First-principles data

formula & system & functional & remark & result \\
\hline
Cl_O in amorphous In-Zn oxide (In:Zn = 1:2) & charge +1, as a chloride ion, with Cl bonded to Zn at 2.33 Å, Zn at 2.55 Å, In at 2.63 Å & DFT (r2SCAN) & a learned potential made the glass & highest harmonic wavenumber of the defect's atoms, with the host held 264 cm-1; Bader charge of that Cl -0.66 e \\
a-InGaZnO (In:Ga:Zn = 1:4:1) with one O atom replaced by Cl & charge +1, as a chloride ion, with Cl bonded to Ga at 2.26 Å, Ga at 2.31 Å, Zn at 2.64 Å, Ga at 2.66 Å & DFT (r2SCAN) & a learned potential made the glass & highest harmonic wavenumber of the defect's atoms, with the host held 321 cm-1; Bader charge of that Cl -0.62 e \\
F interstitial defect in amorphous InGaZnO$_{4}$ & charge -1, as a fluoride ion, with F bonded to In at 2.10 Å, Zn at 2.24 Å, In at 2.32 Å & DFT (r2SCAN) & a learned potential made the glass & highest harmonic wavenumber of the defect's atoms, with the host held 423 cm-1; Bader charge of that F -0.80 e \\
a-In-Ga-Zn-O (In:Ga:Zn = 1:3:6) containing an O_i defect & charge -2, as an oxide ion, with O bonded to Zn at 1.87 Å, Zn at 1.89 Å, Zn at 1.96 Å & DFT (r2SCAN) & a learned potential made the glass & highest harmonic wavenumber of the defect's atoms, with the host held 568 cm-1; Bader charge of that O -1.25 e \\